- Fd-3m MgAl2O4(110) on Pm-3m SrTiO3(110): r²SCAN+rVV10 ideal work of separation 2.73 J m-2, shortest interfacial contact distance 1.83 Å, interfacial dipole shift 0.508 eV
- P4/mmm MnIr(101) on Fdd2 PdF4(010): r²SCAN+rVV10 with HSE06 band edges (remark: this method failed a lab check: a barrier's change between two metals on one substrate) n-type SBH 0.479 eV, p-type SBH 2.48 eV
- α-BaCu2S2(001) grown on trigonal Te(10-10): r²SCAN+rVV10 ideal work of separation 0.845 J m-2, shortest interfacial contact distance 2.51 Å, interfacial dipole shift 0.286 eV
- orthorhombic Ag3Sn(100) grown on antifluorite K2S(111): r²SCAN+rVV10 (remark: this method failed a lab check: work of separation) ideal work of separation 0.382 J m-2
- CsCl-type ThTe(110) grown on cubic CsPbF3(110): r²SCAN+rVV10 shortest interfacial contact distance 2.16 Å, interfacial dipole shift -0.548 eV
- La3CS2 (#70): DFT (r2SCAN) crystal density 5.62 g cm⁻³, energy relative to the most stable decomposition products 8 meV atom⁻¹, cohesion energy 5.95 eV/atom, density of states at the Fermi energy 0.29 per eV per atom
- InSe/SnS vdW heterojunction: r²SCAN+rVV10 with HSE06 band edges conduction band lineup (InSe measured from SnS) -1.06 eV
- rock-salt MgO(100) grown on cubic InAs(110): r²SCAN+rVV10 ideal work of separation 0.316 J m-2, shortest interfacial contact distance 2.97 Å, interfacial dipole shift -0.256 eV
- AgRu/amorphous SiO2: DFT (r2SCAN) (remark: a learned potential made the glass) WF_eff 3.94 eV, vacuum work function of the electrode cleaved from the insulator 4.08 eV, unrelaxed work of adhesion 0.210 J m-2
- Im-3m V(110) on Fd-3m ZnAl2O4(110): r²SCAN+rVV10 (remark: this method failed a lab check: work of separation) ideal work of separation 2.48 J m-2
- Zr3Y/amorphous HfO2: DFT (r2SCAN) (remark: a learned potential made the glass) vacuum work function of the electrode cleaved from the insulator 3.06 eV, unrelaxed work of adhesion 3.54 J m-2
- Sc3Si5/Ge(111): r²SCAN with HSE06 band edges n-type SBH 0.251 eV, p-type SBH 0.402 eV